tetragonal LaCuRhGe2 [I-4m2]; DFT (PBEsol); bulk modulus B: 118 GPa